Simulation summary

cleavage of the Si–N bond by aqueous H2PO4⁻ in the Si(CH3)(OH)2-NHSiH3 cluster model of SiCN, 3 further explicit waters, etchant at 1 mol/L, associative path; PBE0-D3(BJ)/SMD//B3LYP-D4 (remark: this method missed its lab check; the change with temperature is unreliable; ωB97M-V's Si-N barriers are far below those from measured etch rates); log10 of the Eyring rate per bond in s⁻¹ (80 °C, 1 mol/L of etchant) 1.5; log10 of the Eyring rate per bond in s⁻¹ (160 °C, 1 mol/L of etchant) 1.5
In-Ga-Zn oxide (amorphous, 1:4:1 metal atomic ratio), Zn atom (bonded to 4 O; 3.64 Å from the defect) at an O vacancy holding one H (charge +1; as H on metal; the missing O was bonded to 1 In, 1 Ga and 1 Zn; nearest metals Ga at 2.1 Å, Zn at 2.1 Å, In at 2.7 Å, Ga at 2.7 Å and Zn at 3.1 Å); r2SCAN (remark: not checked against measurements; a learned potential made the glass; without the cell's charged background, about 0.2 eV higher per unit of positive charge; with the core hole its sign may differ); initial-state Zn 1s binding-energy shift (relative to its element's mean in the defect-free film) 0.02 eV; initial-state Zn 1s binding-energy shift (relative to the same atom without the defect) 0.08 eV
bare (001) surface of monoclinic WO3, ligand transfer O* + SO2Cl2 → O-SO2Cl* + Cl*, which hands Cl to a top W atom (originally bonded to 5 O), 1.08 nm² cell; rev-vdW-DF2//r²SCAN+rVV10 (remark: not checked against measurements); activation barrier (from the adsorbed state) 1.72 eV; transition-state energy (relative to the separated reactants) 1.11 eV; reverse barrier 1.89 eV; overall barrier (largest rise from any state to a later one) 1.72 eV
m-hafnium(IV) oxide, Sr_Hf–H_i pair, in its lowest form at each charge; r2SCAN (remark: not checked against measurements); lowest principal value of the elastic dipole (positive if it expands the crystal) (charge -1, Fermi level at the valence band top) 11.7 eV; middle principal value of the elastic dipole (positive if it expands the crystal) (charge -1, Fermi level at the valence band top) 18.7 eV; highest principal value of the elastic dipole (positive if it expands the crystal) (charge -1, Fermi level at the valence band top) 26.3 eV
tin at the Σ5 (001) twist grain boundary in face-centered cubic rhodium, most stable site, one solute atom per 0.72 nm²; r2SCAN; shortest Sn-Rh distance from the solute 2.78 Å; Bader charge of the Sn solute 0.83 e; Voronoi volume of the Sn solute 16.0 Å³
isolated HCl molecule on an unsupported 1H-MoS2 monolayer containing a vacancy of one Mo together with all six of its S neighbours; RPBE-D3(0) on r²SCAN+rVV10 geometries (remark: r2SCAN+rVV10 missed its lab check on the few such cases measured; the molecule can also react with the sheet); adsorption energy (in its physisorption well, negative if bound) -0.229 eV
zinc-blende SiGe (F-43m), interstitial H next to interstitial O, an ordered alloy, net spin 0 μB at charge +1 and 1 μB at charge 0, in a metastable form at charge 0; DD-r²SCAN (remark: one charge is never the lowest (negative U); depends on the cell's size); mass-weighted displacement ΔQ between the charge states (+1/0) 0.96 amu^½ Å; largest displacement of an atom between the charge states (+1/0) 0.07 Å
reaction SiF* → F* + Si* on Si-terminated tetragonal WSi2(112) precovered with 4.8 Cl per nm², 1.24 nm² cell; rev-vdW-DF2 (remark: this method missed its lab check on clean surfaces' barriers); activation barrier from the adsorbed reactant 1.41 eV; energy of the transition state less that on the clean surface, both relative to the gas 0.59 eV
α-calcium difluoride, La_Ca, net spin 1 μB at charge 0 and 0 μB at charge -1, in a metastable form at charge -1; r2SCAN (remark: one charge would lose its carrier to a band); mass-weighted displacement ΔQ between the charge states (0/-1) 2.01 amu^½ Å; largest displacement of an atom between the charge states (0/-1) 0.11 Å
the reaction Al(CH3)* → Al* + CH3* on Al-terminated Al3Ti(110) precovered with 5.7 Al(CH3) per nm², 1.4 nm² cell; RPBE//rev-vdW-DF2 (remark: this method puts whole depositions too far uphill; the layer rearranges into a lower form than its reference; the layer has a lower arrangement that the search missed; the search may have missed a lower arrangement of the layer); reaction energy (each species adsorbed separately) 0.03 eV
isolated Sn adatom at the B-type step (triangular microfacet) on Cu(111); r²SCAN+rVV10 (remark: this method missed its lab check on metal adatoms); adsorption energy at the step's foot, from the free atom (negative if bound) -4.403 eV
initially bare 4H-SiC(11-20), after adsorbing 29.8 O per nm², 1.07 nm² cell; r²SCAN+rVV10 (remark: a rebuilt layer, which a real surface needn't reach); mean Bader charge (added O bonded to 2 Si) -1.68 e; mean O-Si bond length (added O bonded to 2 Si) 1.634 Å
MoN (Pnma), Be on N's site; r2SCAN (remark: not checked against measurements; the perfect host can distort, which makes this less sure); solution energy (against bulk Be and N2) 3.28 eV
In-Ga-Zn oxide (amorphous, 1:1:2 metal atomic ratio), O atom (bonded to 1 In, 1 Ga and 2 Zn; 3.87 Å from the defect) at interstitial H (charge +1; as a hydroxyl; nearest metals Zn at 2.4 Å, Zn at 2.6 Å, Ga at 2.6 Å, In at 2.8 Å and Ga at 2.8 Å); r2SCAN (remark: not checked against measurements; a learned potential made the glass; without the cell's charged background, about 0.2 eV higher per unit of positive charge; with the core hole its sign may differ); initial-state O 1s binding-energy shift (relative to its element's mean in the defect-free film) 0.33 eV; initial-state O 1s binding-energy shift (relative to the same atom without the defect) 0.10 eV
α-gallium mononitride, Cd_Ga–Mn_Ga pair, charge -1, spin 2, about Cs symmetry, nucleus: Ga with 4 N at 1.92 to 1.96 Å, 3.2 Å from the atom with the most spin, mean of 2 alike; PBEsol on HSE06 geometries (remark: the isotropic part lacks core polarization); isotropic ⁶⁹Ga hyperfine coupling a 17.6 MHz; axial ⁶⁹Ga hyperfine coupling b (A∥ = a + 2b) 1.03 MHz
indium gallium zinc oxide (P2/m), N_O–V_In pair, Ga and Zn ordered in rows, charge +1, spin 1/2, on the In site with 6 O at a mean 2.19 Å and the O site with 1 Ga and 3 In at a mean 2.15 Å, about C1 symmetry, nucleus: Zn with 4 O at 1.93 to 2.16 Å, 3.84 Å from the atom with the most spin; PBEsol on HSE06 geometries (remark: the isotropic part lacks core polarization); isotropic ⁶⁷Zn hyperfine coupling a 4.42 MHz; axial ⁶⁷Zn hyperfine coupling b (A∥ = a + 2b) 0.34 MHz
a-In-Ga-Sn-O (In:Ga:Sn = 4:1:1) containing an H_i defect, mean over samples, Fermi level at the conduction band minimum, against ½H2; HSE06 (relaxed in HSE06) (remark: a learned potential made the glass; the activation energy is too high, to judge by measurements on In-Ga-Zn oxides); lowest formation energy plus long-range migration barrier (charge +1) -0.11 eV
initially bare W(110), after adding 7.1 Cl per nm², one impact of a neutral 25 eV Ar atom, incident along the normal, aimed at a point 0.1 Å from the highest atom, which is Cl, on a line that passes 0.08 Å from Cl 1.9 Å above the top and 1.30 Å from W 0.1 Å below the top, slab at 0 K, depths below the host's highest atom, negative above it; r²SCAN molecular dynamics (remark: one trajectory, not a mean); gain in potential energy (at 1.2 fs) -0.01 eV; gain in potential energy (at 7.1 fs) 0.09 eV; gain in potential energy (at 13.1 fs) 1.20 eV; gain in potential energy (at 19.4 fs) 7.26 eV; gain in potential energy (at 24.2 fs) 12.53 eV; gain in potential energy (at 36 fs) 13.88 eV
In-Ga-Zn oxide (amorphous, 3:2:1 metal atomic ratio), O atom (bonded to 1 In, 2 Ga and 1 Zn; to 1 In and 2 Ga without the defect; 3.34 Å from the defect) at an O vacancy (charge +2; the missing O was bonded to 1 In, 1 Ga and 1 Zn; nearest metals Ga at 2.1 Å, Zn at 2.1 Å, In at 2.2 Å, Ga at 3.1 Å and Ga at 3.3 Å); LAK on r²SCAN geometries (remark: such values missed their lab check; a learned potential made the glass); quadrupole coupling C_Q of ¹⁷O 2.08 MHz
reaction Si3H8* → SiH3SiH2* + SiH3* on the Ru/Si termination of CsCl-type RuSi(110) precovered by Si at 14.4 per nm², 0.97 nm² cell; harmonic transition-state theory on RPBE//rev-vdW-DF2 (remark: the surface itself rearranges); log10 of the backward rate constant in s⁻¹ (300 °C, per site at unit coverages) -5.3
thermal ALD of Ti5Si3 on Si/Ti-terminated Ti5Si3(0001) from TiCl4, then SiH4, then H2, doses: 10 Pa for 2 s then 100 Pa for 10 s then 100 Pa for 10 s, with 5 s purges; a mean-field microkinetic model on optB88-vdW//rev-vdW-DF2 (worse than guessing on published processes) (remark: this model missed its lab check; some by-products' volatility is assumed; self-limited growth, off the film's composition); net Si growth per cycle (300 °C) 5.7 atoms/nm²; net Ti growth per cycle (300 °C) 2.9 atoms/nm²; net Si growth per cycle (400 °C) 5.0 atoms/nm²; net Ti growth per cycle (400 °C) 2.5 atoms/nm²
single-layer H-WTe2 atop polar single-layer CuInP2S6, √3×√3 on 1×1 cells, rotated by 30°, the polar layer strained to fit, the polar layer's dipole away from H-WTe2, which lies on its side without the Cu; HSE06 on r²SCAN+rVV10 geometries (remark: not checked against measurements); valence band offset (H-WTe2's edge minus the polar layer's) 2.064 eV; valence band edge of H-WTe2 relative to the vacuum below the polar layer -4.550 eV; conduction band offset (H-WTe2's edge minus the polar layer's) 0.733 eV; conduction band edge of H-WTe2 relative to the vacuum below the polar layer -3.052 eV
the gas-phase dissociative electron attachment e⁻ + Zr(OMe)3(OSiMe3) → Zr(OMe)3⁻ + OSiMe3; ωB97M-V//ωB97X-D3(BJ) (remark: not checked against measurements); thermochemical threshold energy at 0 K 5.43 eV
a shorted capacitor of wurtzite Al0.67Sc0.33N (0001) between Ti-ended TiN(111) electrodes, 8 cation planes thick, ordered alloy with zigzag chains of the rarer cation, rock-salt TiN strained to fit the film, abrupt single-domain model, polarized from bottom to top, with one added H atom in the layer of cation plane 5 from the bottom, one per 55 Å², neutral cell; PBEsol on r²SCAN+rVV10 geometries (remark: not checked against measurements; the electrode is strained by up to 5.6%); formation energy of the added H (relative to H2 at 0 K, uncorrected) 1.13 eV